Calculated properties

crystal, case, method, remark, "molecular adsorption energy, E(surface + molecule) − E(surface) − E(molecule) [eV]"
methylated amorphous SiO2 with 2.8 Si-CH3/nm² and 1.4 OH/nm² (model of SiOCH), "H2O adsorbed on a full inhibitor layer of butylphosphonic acid (bound by BuPO3H2 + OH* → PC4H10O3* + H2O; 0.7 per nm²), 1.45 nm² supercell", rev-vdW-DF2//r²SCAN+rVV10, r2SCAN+rVV10 missed its lab check on layers' densities and losses; one patch of a glass that a learned potential made; the slab may have a lower form, -0.54